formula & system & theory & minimum Ni-Si internuclear distance [angstrom] & shortest Ni–Ni interatomic distance [angstrom] & GB expansion along the plane normal, referenced to the clean GB [angstrom] \\
\hline
Ni substituting for Si at the (111) twin boundary in MnP-type NiSi & 0.88 solute atoms per nm² & DFT (r2SCAN) & 2.22 & 2.43 & -0.09 \\